| compound | symmetry | system | functional | remark | A_iso(¹¹⁵In) [MHz] | anisotropic ¹¹⁵In hyperfine interaction constant b (A∥ = a + 2b) [MHz] |
|---|---|---|---|---|---|---|
| bixbyite indium oxide | - | defect pair of a nitrogen-for-oxygen substitution and a molybdenum-for-indium substitution, charge +1, spin 1/2, on the In site with 6 O at a mean 2.19 Å, about C1 symmetry, nucleus: In with 6 O at 2.12 to 2.27 Å, 3.37 Å from the atom with the most spin | HSE06 | the isotropic part lacks core polarization | 183 | 4.13 |
| InGaZnO₄ (IGZO) | P2/m | defect pair of a missing indium atom and a tin-for-indium substitution, Ga and Zn ordered in rows, charge -1, spin 1/2, on the In site with 6 O at a mean 2.19 Å and the In site with 6 O at a mean 2.19 Å, about C1 symmetry, nucleus: In with 6 O at 2.11 to 2.27 Å, 3.98 Å from the atom with the most spin | DD-PBE0 on HSE06 geometries | the isotropic part lacks core polarization | -3.08 | 0.24 |
| zinc-blende InP | F-43m | O on P's site next to S on P's site, charge +1, spin 1/2, about Cs symmetry, nucleus: In with 1 O at 2.30 Å and 3 P at 2.57 to 2.59 Å, 3.74 Å from the atom with the most spin, mean of 2 alike | r²SCAN on HSE06 geometries | this charge is never the stable one; the isotropic part lacks core polarization; in a test radical the isotropic part was over 25% off the all-electron value | 628 | 22.0 |